First-principles data

Hf2SnSiO8 (I-4m2) / r²SCAN / V/N 11.9 Å³ per atom
GeSiO4 (Cmmm), biaxial ε∥ = +1%, (001) plane / GW (G₀W₀@PBEsol) / theoretical lowest direct bandgap 5.403 eV